Simulation summary

We ran rev-vdW-DF2 on subsurface interstitial N under the Al-terminated NiAl(100) surface (the most weakly bound atom of an adsorbed layer of 4.5 N atoms/nm² (3 per cell), with the others left on the surface, most stable site up to 2.15 Å deep) and found that its height of N above the clean surface's top atoms is -0.76 Å, its distance from N to the nearest Al is 1.87 Å, its distance from N to the nearest Ni is 1.98 Å, its distance from N to the nearest other N of the layer is 3.03 Å and its Bader charge of N is -2.03 e. When atomic nitrogen incorporated interstitially just below the Si-terminated (021) facet of ZrSi2 (axes c < a < b, the most weakly bound atom of an adsorbed layer of 4.9 N atoms/nm² (3 per cell), with the others left on the surface, most stable site 2.58 to 5.16 Å deep) is calculated with rev-vdW-DF2, the height of N above the clean surface's top atoms is -3.98 Å, the distance from N to the nearest Si is 1.72 Å, the distance from N to the nearest Zr is 2.13 Å, the distance from N to the nearest other N of the layer is 5.68 Å and the Bader charge of N is -2.04 e.